Calculated properties

compound, space group, method, static permittivity
NaH6TeO6F, R3, r2SCAN and r2SCAN+rVV10, 6.3
TiNiGe half-Heusler, -, r2SCAN, 26.3